scalar-relativistic r²SCAN gives an isolated system of one neutral fluorine atom and one neutral silicon atom (lowest electronic state found, head-on collision, vs. center-of-mass energy) (remark: not checked against measurements) a distance of closest approach r0 at E = 1 eV of 1.182 Å, a distance of closest approach r0 at E = 3 eV of 1.147 Å, a distance of closest approach r0 at E = 10 eV of 1.063 Å, a distance of closest approach r0 at E = 30 eV of 0.935 Å, a distance of closest approach r0 at E = 100 eV of 0.749 Å and a distance of closest approach r0 at E = 300 eV of 0.522 Å.